compound	space group	method	sizes of the largest moments within atomic spheres (Mn) [μB]	sizes of the largest moments within atomic spheres (U) [μB]
Pb$_2$MnUO$_6$	C2/m	hybrid DFT (HSE06)	4.24	0.12